Calculated properties

Ga5P4As (space group I-4) | PET-OMat-S+D3(BJ) (machine-learned potential) | heat of formation -0.38 eV atom⁻¹
ZnCd2F2Br4 (space group I4/mmm) | PET-MAD-S 1.6 (machine-learned potential) | heat of formation -1.42 eV atom⁻¹
NaLaHfZrO6 (space group Cm) | LDA (remark: doubtful: it includes the strain energy of another functional's geometry) | heat of formation -3.57 eV atom⁻¹
Sc4AlGaN6 (space group Cmmm) | PET-OMat-S (machine-learned potential) | heat of formation -1.45 eV atom⁻¹
ZrSn3Se8 (space group P-3m1) | PBE+D3(BJ) | heat of formation -0.57 eV atom⁻¹
Y6GaB2Pb (space group P4/mmm) | PBE (remark: doubtful: it includes the strain energy of another functional's geometry) | heat of formation -0.34 eV atom⁻¹
InGa2P2As (space group Cm) | LDA (remark: doubtful: it includes the strain energy of another functional's geometry) | heat of formation -0.30 eV atom⁻¹
ZrTi2N3 (space group I4/mmm) | LDA (remark: doubtful: it includes the strain energy of another functional's geometry) | heat of formation -2.17 eV atom⁻¹
ordered In0.6Al0.4As0.2Sb0.8 (space group Cm) | PBE | heat of formation -0.15 eV atom⁻¹
YScIn4Al2N8 (space group Fmm2) | r2SCAN | heat of formation -0.68 eV atom⁻¹
GeSc2S4 (space group I-4m2) | MACE-MPA-0 (machine-learned potential) | heat of formation -1.33 eV atom⁻¹
PdSeS (space group Pca21) | PBE (remark: doubtful: it includes the strain energy of another functional's geometry) | heat of formation -0.23 eV atom⁻¹
Co3Au (space group Pm-3m) | PBE (remark: doubtful: it includes the strain energy of another functional's geometry) | heat of formation 0.21 eV atom⁻¹
ThB12 (space group Fm-3m) | r2SCAN+SOC | heat of formation -0.26 eV atom⁻¹
BiSb3S6 (space group Cm) | rev-vdW-DF2 | heat of formation -0.36 eV atom⁻¹
W2NbVO8 (space group Cmm2) | PBE | heat of formation -2.17 eV atom⁻¹
CoCuRh4O8 (space group F-43m) | PBE (remark: doubtful: it includes the strain energy of another functional's geometry) | heat of formation -0.80 eV atom⁻¹
LiZrTa (space group P63/mmc) | optB88-vdW (remark: doubtful: it includes the strain energy of another functional's geometry) | heat of formation 0.33 eV atom⁻¹
In4AlGa3N8 (space group Pm) | SevenNet-0 (machine-learned potential) | heat of formation -0.28 eV atom⁻¹
ordered HfGe0.5Si0.5O4 (space group I-4) | LAK (remark: doubtful: it includes the strain energy of another functional's geometry) | heat of formation -3.20 eV atom⁻¹
ordered Sc0.6Al0.4N (space group C2/m) | SevenNet-0 (machine-learned potential) | heat of formation -1.60 eV atom⁻¹
ordered Hf0.5Zr0.25Ti0.25S2 (space group P2/m) | MACE-MPA-0 (machine-learned potential) (remark: doubtful: it includes the strain energy of another functional's geometry) | heat of formation -1.46 eV atom⁻¹
YLuB4C4 (space group P4/m) | r2SCAN | heat of formation -0.56 eV atom⁻¹
ordered In0.5Ga0.5Se0.75Te0.125S0.125 (space group Amm2) | MACE-MPA-0 (machine-learned potential) | heat of formation -0.48 eV atom⁻¹
ordered In0.5Ga0.5S0.25Se0.75 (space group P3m1) | r2SCAN+D3(BJ) (remark: doubtful: it includes the strain energy of another functional's geometry) | heat of formation -0.66 eV atom⁻¹
HfSnSe2Te2 (space group Pm) | PBE+D3(BJ) | heat of formation -0.62 eV atom⁻¹
LaFe2Ir2As12 (space group C2/m) | r2SCAN (remark: doubtful: it includes the strain energy of another functional's geometry) | heat of formation -0.48 eV atom⁻¹
Ta2O5 (space group Pbam) | MACE-MPA-0 (machine-learned potential) | heat of formation -2.96 eV atom⁻¹ [measured: Ta2O5 (phase not stated): formation enthalpy = -488.8 kcal/mol, or -3.028 eV/atom (298 K, combustion calorimetry)]
SnGe2N4 (space group I-42d) | PBE | heat of formation 0.17 eV atom⁻¹
Si3GeSn2 (space group I-4m2) | PBE (remark: doubtful: it includes the strain energy of another functional's geometry) | heat of formation 0.15 eV atom⁻¹
ordered Sc0.5Al0.25Ga0.25N (space group Cm) | r2SCAN (remark: doubtful: it includes the strain energy of another functional's geometry) | heat of formation -1.44 eV atom⁻¹
Li2CdSiO4 (space group Pmn21) | LDA | heat of formation -2.49 eV atom⁻¹